AuSbV2O7 [C2], (001)-plane biaxial strain: +3%, cell clamped out of plane by LDA+U (remark: doubtful) -> reciprocal of the direction-averaged inverse hole effective mass 1.820 m_e
Al4Se3S, 2D sheet by PBE -> EA 3.90 eV